DFT results

crystal, space group, system, functional, remark, result, experimental value
PdTe₂ (palladium ditelluride), "Pa3̄, cubic", -, MACE-MPA-0 (machine-learned potential), -, arithmetic mean of the Voigt and Reuss shear moduli 22.69 GPa; E_Hill 60.11 GPa; elastic tensor component C11 90.49 GPa; elastic tensor component C12 40.45 GPa; elastic tensor component C44 21.25 GPa; Hill-averaged Poisson ratio 0.325, -
O8 Si2 Sn1 Ti1, "Pmmm, orthorhombic", -, MACE-MPA-0 (machine-learned potential), without LO-TO splitting, highest Γ-point phonon frequency 866 cm-1, -
Be1 F4 Ge1, "Pnma, orthorhombic", -, rev-vdW-DF2, -, ρ_calc 3.229 g/cm³; mean NN distance 1.619 Å; unit-cell edge length a 9.277 Å; unit-cell edge length b 5.207 Å; c 6.713 Å; mean distance d_avg of the 4 nearest atoms from the Ge site 2.058 Å, -
zinc-blende gallium arsenide, "F4̄3m, cubic", -, PBE, -, computed band gap 0.15 eV, band gap = 1.43 eV (bulk)
Hf1 O6 Sn1 Sr2, "I4/m, tetragonal", external pressure of 6 GPa, PBE, doubtful, mh* (harmonic average over directions) 2.166 mₑ, -
Ge1 Si2, "P3̄m1, trigonal", (0001) in-plane biaxial strain of +1%, PBEsol, -, strain along the (0001) plane normal -0.405 %, -
Ni1 Si1 V1, "F4̄3m, cubic", -, r2SCAN, -, atomic volume 13.5 Å3/atom, -
ZrTi3Si3Ge, Pm, -1.5% biaxial strain in the (010) plane, PBE, -, atomic volume 15.8 Å3/atom, -